Computed values

When BN (cubic, F-43m) is measured, the electron affinity is -0.3 eV. Calculations on the (110) zinc-blende boron nitride surface (7.6 Å film) with vdW-DF-cx yield an electron affinity of 4.23 eV.

With PET-OMat-S (machine-learned potential), we obtain for Si<sub>3</sub>CGe<sub>2</sub> (P3m1) a volume of 17.7 Å³/atom.

Calculations on a nanosheet of BiSbSeTe<sub>2</sub> (R3m) (1 layer) with HSE06@PBE (remark: doubtful) yield an electron affinity of 4.22 eV.

Calculations on the (11-20) CuCo surface (P-6m2) (8.6 Å film) with PBE yield a density of states within about 0.2 eV of the Fermi level of 0.987 states/eV per atom, a spin polarisation near the Fermi level of -72.07 % and a largest spin moment on one atom of 1.853 μB.

With PET-OMat-S (machine-learned potential), we obtain for a Mn atom occupying a Ga lattice site (Mn<sub>Ga</sub>) (site 3 of 5) in Ga<sub>5</sub>In<sub>3</sub>N<sub>8</sub> (P3m1) (1 in 15) a substitution energy of 1.52 eV.

Calculations on Co<sub>3</sub>Rh<sub>2</sub>Ir (P1) with r²SCAN yield a lattice constant a of 2.671 Å, a lattice constant b of 4.917 Å, a lattice constant c of 6.250 Å, a density of 12.57 g/cm³, a mean distance to the nearest neighbour of 2.528 Å and a mean distance from Ir to its 12 nearest neighbours of 2.614 Å.

With PBE, we obtain for a (010) slab of HZO (HfZrO<sub>4</sub>) (about 7 Å thick ({100} on the underlying tetragonal axes)) a calculated smallest direct gap of 3.606 eV.

With AM05, we obtain for the (001) AlGaS<sub>3</sub> surface (C2/m) (13.5 Å film) (remark: doubtful: it includes the strain energy of another functional's geometry) a surface energy of 0.66 J/m2.

Calculations on the (010) face of copper germanium selenide (Cu<sub>2</sub>GeSe<sub>3</sub>) (Cc) (17.6 Å film) with PBEsol yield an electron affinity of 4.78 eV.

With PBEsol, we obtain for a neutral Si vacancy defect (v<sub>Si</sub>) (next to 1 Ge and 3 Si) in GeSi<sub>3</sub> (Amm2) (under +0.75% of biaxial strain in the (11-20) plane, 32-atom cell) a calculated widest gap near the Fermi level of 0.353 eV and a calculated gap between filled and empty levels of 0.353 eV.

With r²SCAN, we obtain for the (11-20) surface of ScBC (P63/mmc) (8.7 Å film) a density of states within about 0.2 eV of the Fermi level of 0.315 states/eV per atom.

With SevenNet-0 (machine-learned potential), we obtain for F substituting for O in rutile TiO2 (P42/mnm) (1 in 16) a substitution energy of -0.76 eV.

Calculations on the (001) surface of beta-TaNO (P21/c) (7.7 Å film) with vdW-DF-C09 (remark: doubtful: it includes the strain energy of another functional's geometry) yield a surface energy of 2.19 J/m2.

Calculations on the (10-10) Mg<sub>3</sub>SeTe<sub>2</sub> surface (P6<sub>3</sub>mc) (7.8 Å film) with PBE yield an electron affinity of 3.45 eV.

With r²SCAN, we obtain for a nanosheet of Sc<sub>2</sub>Ge<sub>2</sub>S<sub>5</sub> (P-3m1) (2 layers) an electron affinity of 4.97 eV.

With PBE, we obtain for the (111) surface of α-Sn (Fd-3m) (7.5 Å film, hydrogen-capped) an electron affinity of 4.11 eV.